According to SCAN, a neutral missing hafnium atom in Ti2HfCN2 (#156) (24-atom supercell) has a mean density of states in a window of roughly ±0.4 eV centred on E_F of 0.245 states/eV per atom.
At the SCAN level, a neutral missing zirconium atom in ZrPtSSe3 (#156) (24-atom supercell) shows a mean density of states in a window of roughly ±0.4 eV centred on E_F of 0.423 states/eV per atom.
At the LDA level, a neutral O interstitial in HfIr3 (Pm-3m) (32-atom cell) shows a mean density of states in a window of roughly ±0.4 eV centred on E_F of 0.661 states/eV per atom.
At the PBEsol level, a substitutional phosphorus impurity at the boron site in LuOs3B2 (#191) (sublattice concentration 1/12) shows a mean density of states in a window of roughly ±0.4 eV centred on E_F of 0.542 states/eV per atom.
At the r²SCAN level, CoNiAg2Cu4 (#6) shows a mean density of states in a window of roughly ±0.4 eV centred on E_F of 0.511 states/eV per atom, a spin polarization ratio near the Fermi energy of -40.55 %, a maximum atom-resolved spin moment of 2.119 μB and an alloy formation enthalpy from the P3m1 parent compounds CoAgCu2 and NiAgCu2 of 0.594 meV atom⁻¹.
According to LDA, HfZrN2 (P-6m2) has a mean density of states in a window of roughly ±0.4 eV centred on E_F of 0.265 states/eV per atom.
According to PBE, HfZrC2 (#166) (+1% biaxial epitaxial strain on (0001), i.e. {111} referred to the cubic parent cell) has a mean density of states in a window of roughly ±0.4 eV centred on E_F of 0.158 states/eV per atom.
According to PBEsol, substitutional tantalum in fcc Sc (sublattice concentration 1/27) has a mean density of states in a window of roughly ±0.4 eV centred on E_F of 1.672 states/eV per atom.